DFT results

| Formula | Symmetry | Method | Result |
|---|---|---|---|
| PdPt₂Ga₆ | P3̄m1, No. 164 | r2SCAN meta-GGA | 4p orbital population per Ga atom (occupied states) 2.0; normalized first moment of the occupied Ga 4p projected density of states about E_F -3.88 eV |
| TiNb₁₂In₃ | Pmmm, No. 47 | r2SCAN meta-GGA | 3d orbital population per Ti atom (occupied states) 2.7; normalized first moment of the occupied Ti 3d projected density of states about E_F -1.24 eV; 4d orbital population per Nb atom (occupied states) 4.3; normalized first moment of the occupied Nb 4d projected density of states about E_F -1.71 eV; 5s orbital population per In atom (occupied states) 1.0; normalized first moment of the occupied In 5s projected density of states about E_F -6.47 eV |
| La₆SbS₅ | C2/m, No. 12 | r2SCAN+rVV10 | 5d orbital population per La atom (occupied states) 2.1; 4f orbital population per La atom (occupied states) 0.2; normalized first moment of the occupied La 4f projected density of states about E_F -2.35 eV; 5s orbital population per Sb atom (occupied states) 1.4; normalized first moment of the occupied Sb 5s projected density of states about E_F -9.37 eV; 5p orbital population per Sb atom (occupied states) 3.6 |
| ZrIr₃Si₂ | C2/m, No. 12 | r2SCAN meta-GGA | 4d orbital population per Zr atom (occupied states) 2.9; normalized first moment of the occupied Zr 4d projected density of states about E_F -2.74 eV; 5d orbital population per Ir atom (occupied states) 8.1; normalized first moment of the occupied Ir 5d projected density of states about E_F -3.49 eV; 3p orbital population per Si atom (occupied states) 2.8; normalized first moment of the occupied Si 3p projected density of states about E_F -4.71 eV |
| Ce₂Ir₅B₂ | R3̄m, No. 166 | r2SCAN meta-GGA | 5d orbital population per Ce atom (occupied states) 2.4; normalized first moment of the occupied Ce 5d projected density of states about E_F -2.97 eV; 4f orbital population per Ce atom (occupied states) 1.1; normalized first moment of the occupied Ce 4f projected density of states about E_F -0.87 eV; 5d orbital population per Ir atom (occupied states) 7.8; normalized first moment of the occupied Ir 5d projected density of states about E_F -3.32 eV |
| CuClF10 | P21/c | r2SCAN+rVV10 | 3d orbital population per Cu atom (occupied states) 8.8; DOS-weighted average of E − E_VBM over occupied Cu 3d states -2.24 eV; 3p orbital population per Cl atom (occupied states) 1.7; DOS-weighted average of E − E_VBM over occupied Cl 3p states -11.59 eV; 2p orbital population per F atom (occupied states) 5.3; DOS-weighted average of E − E_VBM over occupied F 2p states -4.14 eV |
| La₃MoO₇ | Pmn2₁, No. 31 | r2SCAN+U | 5d orbital population per La atom (occupied states) 1.1; DOS-weighted average of E − E_VBM over occupied La 5d states -3.62 eV; 4f orbital population per La atom (occupied states) 0.2; DOS-weighted average of E − E_VBM over occupied La 4f states -2.63 eV; 4d orbital population per Mo atom (occupied states) 3.5; DOS-weighted average of E − E_VBM over occupied Mo 4d states -4.82 eV |
| Ti₅Ru₄Ag | P4/mmm, No. 123 | r2SCAN meta-GGA | 3d orbital population per Ti atom (occupied states) 2.8; normalized first moment of the occupied Ti 3d projected density of states about E_F -2.49 eV; 4d orbital population per Ru atom (occupied states) 7.4; normalized first moment of the occupied Ru 4d projected density of states about E_F -3.05 eV; 4d orbital population per Ag atom (occupied states) 9.7; normalized first moment of the occupied Ag 4d projected density of states about E_F -5.38 eV |
| Cs₂SnSeS₂ | C2/m, No. 12 | r2SCAN+rVV10 | 5p orbital population per Cs atom (occupied states) 6.0; DOS-weighted average of E − E_VBM over occupied Cs 5p states -7.50 eV; 5s orbital population per Sn atom (occupied states) 1.2; DOS-weighted average of E − E_VBM over occupied Sn 5s states -7.75 eV; 5p orbital population per Sn atom (occupied states) 2.0; 4p orbital population per Se atom (occupied states) 4.9 |
| SrLa₃Sb₃ | P2₁3, No. 198 | r2SCAN+rVV10 | 5d orbital population per La atom (occupied states) 2.2; 4f orbital population per La atom (occupied states) 0.1; normalized first moment of the occupied La 4f projected density of states about E_F -1.80 eV; 5s orbital population per Sb atom (occupied states) 1.5; normalized first moment of the occupied Sb 5s projected density of states about E_F -9.30 eV; 5p orbital population per Sb atom (occupied states) 3.9 |
| La₂Cu₃AlGe₄ | P4̄m2, No. 115 | r2SCAN meta-GGA | 3p orbital population per Al atom (occupied states) 2.0; normalized first moment of the occupied Al 3p projected density of states about E_F -4.74 eV; 4s orbital population per Ge atom (occupied states) 1.4; normalized first moment of the occupied Ge 4s projected density of states about E_F -8.96 eV; 4p orbital population per Ge atom (occupied states) 3.0; normalized first moment of the occupied Ge 4p projected density of states about E_F -3.34 eV |
| BaSbSe2F | P-1 | r2SCAN+rVV10 | 4p orbital population per Se atom (occupied states) 4.7; DOS-weighted average of E − E_VBM over occupied Se 4p states -1.58 eV; 2p orbital population per F atom (occupied states) 5.8; DOS-weighted average of E − E_VBM over occupied F 2p states -3.95 eV |